Calculated properties

| Formula | Case | Theory | Remark | Vertical charge transition level above the VBM of amorphous La2O3 (charge 0 → -1) [eV] | Franck-Condon shift in the final state of the 0 → -1 charge transition [eV] | Vertical charge transition level above the VBM of amorphous La2O3 (charge -1 → 0) [eV] | Franck-Condon shift in the final state of the -1 → 0 charge transition [eV] | ΔQ between the relaxed geometries of charge states 0 and -1 [amu^½ Å] |
|---|---|---|---|---|---|---|---|---|
| oxygen vacancy near the a-La2O3/a-SiO2 interface | 4.9 Å from interface 1 in a-La2O3, coordinated by 4 La | HSE06 hybrid DFT | one site in one model; the glass itself may hold the carrier; includes a wider rearrangement of the stack; the carrier is trapped on other atoms nearby; not converged with the cell's size; this method missed its lab check; includes rebonding | 4.82 | 0.53 | 3.69 | 0.60 | 5.2 |